Simulation summary

An Ag-on-Cu substitution (Ag_Cu) in Cr1 Cu1 In1 S4 in Imma, #74 (1-in-4 replacement) was studied in GGA-PBEsol, where its substitution energy E_sub equals 0.45 eV.